First-principles data

| crystal | space group | case | theory | on-site force constant along the stiffest axis (all other atoms fixed) [eV/Å²] | on-site IFC (intermediate axis, other atoms fixed) [eV/Å²] | smallest eigenvalue of the on-site force-constant matrix with all other atoms held fixed [eV/Å²] |
|---|---|---|---|---|---|---|
| zinc-blende GaP | F-43m | Mg on Ga's site next to O on P's site, charge -1, Cs symmetry, atom: the defect's Mg, with 1 O and 3 P as neighbours | DFT (r2SCAN) | 10.2 | 6.22 | 5.38 |
| monoclinic ZrO2 | P21/c | Ge on Zr's site next to Si on Zr's site, charge +1, C1 symmetry, atom: the defect's Si, with 4 O as neighbours | DFT (r2SCAN) | 44.2 | 37.3 | 28.3 |